crystal  symmetry  case  theory  remark  result
CaCu₅Si  #123  -  GGA-PBEsol  doubtful: the cell is unstable against strain in DFT  elastic constant C11 169.3 GPa; elastic constant C12 44.26 GPa; elastic constant C13 86.87 GPa; elastic constant C33 86.21 GPa; elastic constant C44 -32.37 GPa
Zr2MoSe3Te3  P3m1  -  rVV10  without LO-TO splitting  top optical phonon 252 cm⁻¹
Hf₆N₂O  #162  at 7.5 gigapascals  r²SCAN  -  volume 15 Å³ per atom
CsKWO₂F₄  #8  (001)-plane biaxial strain: +1.5%  GGA-PBEsol  -  volume 18 Å³ per atom